First-principles data

According to DD-PBE0 on HSE06 geometries, O on C's site next to interstitial H in 4H-SiC in P63mc (4H polytype, charge 0, spin 1/2, on the quasi-cubic site of C, about C1 symmetry) (remark: this charge is never the stable one) has a net unpaired spin on all carbon atoms combined of 0.20 electrons, a net unpaired spin on all hydrogen atoms combined of 0.09 electrons, a net unpaired spin on all oxygen atoms combined of 0.06 electrons and a net unpaired spin on all silicon atoms combined of 0.66 electrons.

At the PBEsol on HSE06 geometries level, a Zn substitutional adjacent to C in an interstitial position in Si (net charge -1, spin state S = 1/2, defect symmetry ~C2v) (remark: a lower, rearranged state exists) shows a net unpaired spin on all carbon atoms combined of 0.40 electrons, a net unpaired spin on all silicon atoms combined of 0.58 electrons and a net unpaired spin on all zinc atoms combined of 0.02 electrons.

At the PBEsol on HSE06 geometries level, a Cl substitutional in cubic diamond (C) (defect charge +2, electron spin 1/2, point symmetry close to C_3v) shows a net unpaired spin on all carbon atoms combined of 0.80 electrons and a net unpaired spin on all chlorine atoms combined of 0.20 electrons.

At the PBEsol on HSE06 geometries level, C on Si's site next to P on Si's site in α-quartz SiO2 in P3221 (charge 0, spin 1/2, about C1 symmetry) (remark: this charge is never the stable one) shows a net unpaired spin on all carbon atoms combined of 0.61 electrons, a net unpaired spin on all oxygen atoms combined of 0.35 electrons, a net unpaired spin on all phosphorus atoms combined of 0.00 electrons and a net unpaired spin on all silicon atoms combined of 0.04 electrons.